Simulation summary

DFT-r2SCAN run on orthorhombic NiCoCr2Ta2 [Amm2] finished: DOS(EF) (with SOC) = 0.97 per eV per atom, cohesive energy with SOC = 5.26 eV atom⁻¹